First-principles data

1. cubic YPt4Ag (F-43m): DFT (r2SCAN) absorption of a small sphere in water (400 to 700 nm) 15 μm²/μm³, absorption of a small sphere in water (700 to 1350 nm) 4.5 μm²/μm³
2. orthorhombic MgMoB4 (Immm): DFT (r2SCAN) quadrupole coupling size (Mo) 2.12 MHz, highest NQR line (Mo) 0.561 MHz, field gradient Vzz (B) 0.92 ×10²¹ V/m², field gradient's asymmetry (B) 0.94, quadrupole coupling size (B) 0.898 MHz, highest NQR line (B) 0.511 MHz
3. orthorhombic Zr2Pd3 (Cmcm): DFT (r2SCAN) plasma frequency 3.18 eV, rms Fermi velocity 3.49 ×10⁵ m/s, resistivity times mean free path 18.9 ×10⁻¹⁶ Ω m², lowest plasma frequency 2.96 eV, highest plasma frequency 3.38 eV, resistivity times mean free path along best axis 16.8 ×10⁻¹⁶ Ω m²
4. orthorhombic Y4Cu3Al (Pmm2): DFT (r2SCAN) field gradient Vzz (Al) 2.44 ×10²¹ V/m², field gradient's asymmetry (Al) 0.04, quadrupole coupling size (Al) 8.64 MHz, highest NQR line (Al) 2.59 MHz
5. trigonal Hg3SiSe2F6 (P-3m1): r2SCAN+rVV10 mean electron mass 0.71 electron masses
6. YPtSi (P-6m2): DFT (r2SCAN) field gradient Vzz (Y) -2.68 ×10²¹ V/m², field gradient's asymmetry (Y) 0.00, field gradient Vzz (Si) 2.25 ×10²¹ V/m², field gradient's asymmetry (Si) 0.00
7. Ca2Sc3S6 (C2/m): DFT (r2SCAN) bulk modulus 67 GPa
8. orthorhombic Ta6Nb5Au (Immm): DFT (r2SCAN) mean Bader charge (Ta) 0.05 e, mean Bader charge (Nb) 0.26 e, mean Bader charge (Au) -1.60 e
9. hexagonal ScSnH (P-6m2): DFT (r2SCAN) interband ε2 (3 eV) 19, interband ε2 (5 eV) 9.8
10. monoclinic Ba2Ir3O8 (C2/m): hybrid DFT (HSE06) calculated least direct gap 1.39 eV
11. orthorhombic Sc2ZnAl3 (Pmm2): DFT (r2SCAN) states at the Fermi level 0.41 per eV per atom
12. orthorhombic ScGa (Cmcm): DFT (r2SCAN) resistivity times mean free path along worst axis 22.6 ×10⁻¹⁶ Ω m², spin polarisation of current 30 %